alpha-cristobalite silicon(IV) oxide, (100) surface, thickness t = 7.6 Å; PBE0@PBE; electron affinity (EA) 1.32 eV; vs expt.: SiO2 (amorphous): electron affinity 0.9 eV (300 K, approximate)